DFT results

crystal, space group, case, functional, remark, result
PtAl2, Fm-3m, "Hf migration by the vacancy mechanism, on Al's site, paired with a vacancy of Al, rich limits set by the pure elements or spontaneous vacancies, ignoring other compounds", r²SCAN, this method missed its lab check; diffusion in real samples may be far faster, Q with thermal equilibrium vacancies (Pt-rich limit) 1.89 eV; Q with thermal equilibrium vacancies (Al-rich limit) 3.34 eV
rhodium aluminide, Pm-3m, "iridium diffusion via vacancies, Rh-substitutional, in a pair with V_Rh, rich limits at Δμ_i = 0 or zero vacancy formation energy, whichever is reached first, without other compounds", optB86b-vdW on r2SCAN geometries, the same calculation in r2SCAN missed its lab check; diffusion in real samples may be far faster, Q with thermal equilibrium vacancies (Rh-rich limit) 5.68 eV; Q with thermal equilibrium vacancies (Al-rich limit) 3.95 eV
Ta2C, P-3m1, "Ti migration by the vacancy mechanism, on Ta's site, paired with a vacancy of Ta, rich limits set by the pure elements or spontaneous vacancies, ignoring other compounds", RPBE on r2SCAN geometries, the same calculation in r2SCAN missed its lab check; diffusion in real samples may be far faster, Q with thermal equilibrium vacancies (Ta-rich limit) 8.29 eV; Q with thermal equilibrium vacancies (C-rich limit) 7.30 eV
intermetallic ScAl, Pm-3m, "magnesium diffusion via vacancies, Al-substitutional, in a pair with V_Al, rich limits at Δμ_i = 0 or zero vacancy formation energy, whichever is reached first, without other compounds", PBEsol on r2SCAN geometries, "the same calculation in r2SCAN missed its lab check; the whole cell distorts, so it may depend on the cell's size; an upper bound; diffusion in real samples may be far faster", Q with thermal equilibrium vacancies (Sc-rich limit) 3.31 eV; Q with thermal equilibrium vacancies (Al-rich limit) 4.24 eV
titanium disilicide, Cmcm, "calcium diffusion via vacancies, Si-site substitution plus Si vacancy, a < c < b cell convention, element-rich limits at the elemental phases or spontaneous vacancy onset, ignoring other compounds", RPBE on r2SCAN geometries, the same calculation in r2SCAN missed its lab check; diffusion in real samples may be far faster, Q with thermal equilibrium vacancies (Ti-rich limit) 0.39 eV; Q with thermal equilibrium vacancies (Si-rich limit) 1.08 eV
rhodium monosilicide, Pnma, "germanium diffusion via vacancies, at a Si lattice site with a paired Si vacancy, cell axes ordered b < a < c, rich limits bounded by the pure elements or by spontaneously forming vacancies, no competing compounds included", optB86b-vdW on r2SCAN geometries, the same calculation in r2SCAN missed its lab check; diffusion in real samples may be far faster, Q with thermal equilibrium vacancies (Rh-rich limit) 2.43 eV; Q with thermal equilibrium vacancies (Si-rich limit) 4.00 eV
zirconium(IV) carbide, Fm-3m, "tin diffusion via vacancies, C-substitutional, in a pair with V_C, rich limits at Δμ_i = 0 or zero vacancy formation energy, whichever is reached first, without other compounds", RPBE on r2SCAN geometries, the same calculation in r2SCAN missed its lab check; diffusion in real samples may be far faster, Q with thermal equilibrium vacancies (Zr-rich limit) 2.71 eV; Q with thermal equilibrium vacancies (C-rich limit) 3.59 eV
hafnium(IV) carbide, Fm-3m, "magnesium diffusion via vacancies, Hf-substitutional, in a pair with V_Hf, rich limits at Δμ_i = 0 or zero vacancy formation energy, whichever is reached first, without other compounds", optB86b-vdW on r2SCAN geometries, the same calculation in r2SCAN missed its lab check; a lower path may be missing; diffusion in real samples may be far faster, Q with thermal equilibrium vacancies (Hf-rich limit) 11.73 eV; Q with thermal equilibrium vacancies (C-rich limit) 10.31 eV
V2AlC, P63/mmc, "K migration by the vacancy mechanism, on Al's site, paired with a vacancy of Al", PBEsol on r2SCAN geometries, the same calculation in r2SCAN missed its lab check; diffusion in real samples may be far faster, "diffusion activation energy at the equilibrium vacancy concentration, bulk Al reference 3.24 eV"
intermetallic Ru2Al3, I4/mmm, "lithium diffusion via vacancies, Ru-substitutional, in a pair with V_Ru, rich limits at Δμ_i = 0 or zero vacancy formation energy, whichever is reached first, without other compounds", optB86b-vdW on r2SCAN geometries, the same calculation in r2SCAN missed its lab check; an upper bound; diffusion in real samples may be far faster, Q with thermal equilibrium vacancies (Ru-rich limit) 5.13 eV; Q with thermal equilibrium vacancies (Al-rich limit) 3.46 eV
iridium(IV) oxide, P4_2/mnm, "osmium diffusion via vacancies, Ir-substitutional, in a pair with V_Ir, rich limits at Δμ_i = 0 or zero vacancy formation energy, whichever is reached first, without other compounds", optB86b-vdW on r2SCAN geometries, the same calculation in r2SCAN missed its lab check; diffusion in real samples may be far faster, Q with thermal equilibrium vacancies (Ir-rich limit) 7.59 eV; Q with thermal equilibrium vacancies (O-rich limit) 4.75 eV
niobium(III) nitride, P-6m2, "rhodium diffusion via vacancies, N-substitutional, in a pair with V_N, rich limits at Δμ_i = 0 or zero vacancy formation energy, whichever is reached first, without other compounds", PBEsol on r2SCAN geometries, the same calculation in r2SCAN missed its lab check; an upper bound; diffusion in real samples may be far faster, Q with thermal equilibrium vacancies (Nb-rich limit) 4.25 eV; Q with thermal equilibrium vacancies (N-rich limit) 6.91 eV
molybdenum hemicarbide, Pbcn, "lanthanum diffusion via vacancies, Mo-site substitution plus Mo vacancy, a < c < b cell convention, element-rich limits at the elemental phases or spontaneous vacancy onset, ignoring other compounds", r²SCAN, this method missed its lab check; diffusion in real samples may be far faster, Q with thermal equilibrium vacancies (Mo-rich limit) 4.31 eV; Q with thermal equilibrium vacancies (C-rich limit) 4.05 eV
Mo3Si, Pm-3n, "Ru migration by the vacancy mechanism, on Mo's site, paired with a vacancy of Mo, rich limits set by the pure elements or spontaneous vacancies, ignoring other compounds", PBEsol on r2SCAN geometries, the same calculation in r2SCAN missed its lab check; an upper bound; diffusion in real samples may be far faster, Q with thermal equilibrium vacancies (Mo-rich limit) 4.89 eV; Q with thermal equilibrium vacancies (Si-rich limit) 4.39 eV
Ni2Al3, P-3m1, "Ca migration by the vacancy mechanism, on Ni's site, paired with a vacancy of Ni, rich limits set by the pure elements or spontaneous vacancies, ignoring other compounds", optB86b-vdW on r2SCAN geometries, the same calculation in r2SCAN missed its lab check; an upper bound; diffusion in real samples may be far faster, Q with thermal equilibrium vacancies (Ni-rich limit) 2.77 eV; Q with thermal equilibrium vacancies (Al-rich limit) 1.23 eV
titanium aluminum carbide (Ti2AlC), P6_3/mmc, "iron diffusion via vacancies, substituting for Al, as a complex with a vacant Al site", RPBE on r2SCAN geometries, the same calculation in r2SCAN missed its lab check; diffusion in real samples may be far faster, "diffusion activation energy at the equilibrium vacancy concentration, bulk Al reference 3.44 eV"